- In4SeS5 (space group Pmmn): HSE06 computed least direct gap 1.27 eV, computed band gap with spin-orbit coupling 1.27 eV
- C6H2K2N2O4 (space group Pnma): r2SCAN+rVV10 density 2.16 g/cm³
- Y3RhO6 (space group R-3): r2SCAN mean electron mass 4.50 m_e
- Cs2K2HgAs2 (cesium potassium mercury arsenide) (space group R-3m): r2SCAN+rVV10 mean Bader charge (Cs) 0.68 e, mean Bader charge (K) 0.77 e, mean Bader charge (Hg) -0.42 e, mean Bader charge (As) -1.24 e